[harmonic transition-state theory on optB88-vdW//rev-vdW-DF2] NH3* + Cl* -> NH2* + HCl* on Mo (110) (remark: the same calculation in rev-vdW-DF2 missed its lab check on barriers; probably too high; only an estimate, as no saddle converged): log10 of the forward rate constant in s⁻¹ (200 °C, per site at unit coverages) = -4.1, log10 of the forward rate constant in s⁻¹ (300 °C, per site at unit coverages) = -1.0, log10 of the forward rate constant in s⁻¹ (400 °C, per site at unit coverages) = 1.2, log10 of the backward rate constant in s⁻¹ (300 °C, per site at unit coverages) = 11.6
[harmonic transition-state theory on r2SCAN+rVV10//rev-vdW-DF2] decomposition of surface-bound O3 to surface-bound O2 and oxygen adatom on Cu(111) (remark: the same calculation in rev-vdW-DF2 missed its lab check on barriers; it probably has a faster way to split): log10 of the forward rate constant in s⁻¹ (200 °C) = 12.4, log10 of the forward rate constant in s⁻¹ (300 °C) = 12.5, log10 of the forward rate constant in s⁻¹ (400 °C) = 12.6, log10 of the backward rate constant in s⁻¹ (300 °C, per site at unit coverages) = -4.3, log10 of the reaction probability per collision from the gas (300 °C) = 0.0
[harmonic transition-state theory on RPBE//rev-vdW-DF2] SiBr2N(CH3)2(ads) → SiBrN(CH3)2(ads) + Br(ads) on hexagonal MoSi2(10-11) (Si termination): log10 of the forward rate constant in s⁻¹ (200 °C) = 11.0, log10 of the forward rate constant in s⁻¹ (300 °C) = 11.3, log10 of the forward rate constant in s⁻¹ (400 °C) = 11.5
[harmonic transition-state theory on r2SCAN+rVV10//rev-vdW-DF2] CH2CO* → CH2* + CO* on Rh(111) (remark: the same calculation in rev-vdW-DF2 missed its lab check on barriers; the slab's lower magnetic state isn't used): log10 of the forward rate constant in s⁻¹ (200 °C) = 8.8, log10 of the forward rate constant in s⁻¹ (300 °C) = 9.7, log10 of the forward rate constant in s⁻¹ (400 °C) = 10.4, log10 of the backward rate constant in s⁻¹ (300 °C, per site at unit coverages) = 0.8, log10 of the reaction probability per collision from the gas (300 °C) = 0.0
[harmonic transition-state theory on optB88-vdW//rev-vdW-DF2] reaction Ru(C2H5)(Cp)* → Ru(C2H5)* + (Cp)* on Ru(10-11) (remark: the same calculation in rev-vdW-DF2 missed its lab check on barriers; the barrier may be far too high, as the path may not begin at the reactant's lowest pose): log10 of the forward rate constant in s⁻¹ (200 °C) = 4.7, log10 of the forward rate constant in s⁻¹ (300 °C) = 6.1, log10 of the forward rate constant in s⁻¹ (400 °C) = 7.0, log10 of the backward rate constant in s⁻¹ (300 °C, per site at unit coverages) = 0.1
[harmonic transition-state theory on r2SCAN+rVV10//rev-vdW-DF2] the reaction CH2C* → CH2* + C* on Mo/N-terminated β-Mo2N(001) (remark: the same calculation in rev-vdW-DF2 missed its lab check on barriers): log10 of the forward rate constant in s⁻¹ (200 °C) = 0.1, log10 of the forward rate constant in s⁻¹ (300 °C) = 2.4, log10 of the forward rate constant in s⁻¹ (400 °C) = 4.0, log10 of the backward rate constant in s⁻¹ (300 °C, per site at unit coverages) = -0.4
[harmonic transition-state theory on rev-vdW-DF2] the reaction CHCHCHC* → CHCHC* + CH* on Al/Sc-terminated Al3Sc(111) (remark: this method missed its lab check on barriers; a much lower path may exist): log10 of the forward rate constant in s⁻¹ (200 °C) = -1.3, log10 of the forward rate constant in s⁻¹ (300 °C) = 1.2, log10 of the forward rate constant in s⁻¹ (400 °C) = 3.0, log10 of the backward rate constant in s⁻¹ (300 °C, per site at unit coverages) = 5.5
[harmonic transition-state theory on rev-vdW-DF2] Ir–O bond scission in IrO(Me-amd)* to form Ir(Me-amd)* and O* on Ir(111), Me-amd: N,N'-dimethylacetamidinate (remark: this method missed its lab check on barriers; the barrier may be far too high, as the path may not begin at the reactant's lowest pose): log10 of the forward rate constant in s⁻¹ (200 °C) = 3.3, log10 of the forward rate constant in s⁻¹ (300 °C) = 5.2, log10 of the forward rate constant in s⁻¹ (400 °C) = 6.6, log10 of the backward rate constant in s⁻¹ (300 °C, per site at unit coverages) = 6.2
[harmonic transition-state theory on rev-vdW-DF2] the reaction AlH2(N(CH3)2)* → AlH(N(CH3)2)* + H* on Al/Ir-terminated IrAl(110) (remark: this method missed its lab check on barriers; a bond is so stretched that an adsorbate may be little more than its pieces): log10 of the forward rate constant in s⁻¹ (200 °C) = 12.4, log10 of the forward rate constant in s⁻¹ (300 °C) = 12.6, log10 of the forward rate constant in s⁻¹ (400 °C) = 12.8, log10 of the backward rate constant in s⁻¹ (300 °C, per site at unit coverages) = 10.0
[harmonic transition-state theory on optB88-vdW//rev-vdW-DF2] reaction Cu(iPr-amd)* + H* → Cu* + HiPr-amd* on Al-terminated θ-CuAl2(001), HiPr-amd: N,N'-diisopropylacetamidine, iPr-amd: N,N'-diisopropylacetamidinate (remark: the same calculation in rev-vdW-DF2 missed its lab check on barriers; the saddle is only one stage's, and another may be higher; DFT didn't follow the whole path): log10 of the forward rate constant in s⁻¹ (200 °C, per site at unit coverages) = -2.9, log10 of the forward rate constant in s⁻¹ (300 °C, per site at unit coverages) = -0.1, log10 of the forward rate constant in s⁻¹ (400 °C, per site at unit coverages) = 1.8
[harmonic transition-state theory on RPBE//rev-vdW-DF2] reaction Si2Cl6* → 2 SiCl3* on Ni/Si-terminated NiSi(111) precovered with 2.6 Si per nm², 1.16 nm² surface supercell (remark: only an estimate, as no saddle converged; may be too fast, as any rise to the separated fragments isn't counted; the reactant is unbound in this method, so this means little): log10 of the forward rate constant in s⁻¹ (200 °C) = -3.2, log10 of the forward rate constant in s⁻¹ (300 °C) = -0.3, log10 of the forward rate constant in s⁻¹ (400 °C) = 1.7
[harmonic transition-state theory on RPBE//rev-vdW-DF2] reaction Al(C2H5)(Cp)* → Al(C2H5)* + (Cp)* on Al-terminated γ-TiAl(110) (remark: no saddle was found on the path): log10 of the forward rate constant in s⁻¹ (200 °C) = 13.0, log10 of the forward rate constant in s⁻¹ (300 °C) = 13.1, log10 of the forward rate constant in s⁻¹ (400 °C) = 13.1, log10 of the backward rate constant in s⁻¹ (300 °C, per site at unit coverages) = 8.3
[harmonic transition-state theory on optB88-vdW//rev-vdW-DF2] decomposition of surface-bound Al(CH3CH(CH2)CH3)(Me-amd) to adsorbed Al(CH3CH(CH2)CH3) and adsorbed N,N'-dimethylacetamidinate on the Al/Rh-terminated (110) face of RhAl, Me-amd: N,N'-dimethylacetamidinate (remark: the same calculation in rev-vdW-DF2 missed its lab check on barriers; DFT didn't follow the whole path): log10 of the forward rate constant in s⁻¹ (200 °C) = 6.6, log10 of the forward rate constant in s⁻¹ (300 °C) = 7.6, log10 of the forward rate constant in s⁻¹ (400 °C) = 8.4, log10 of the backward rate constant in s⁻¹ (300 °C, per site at unit coverages) = 10.6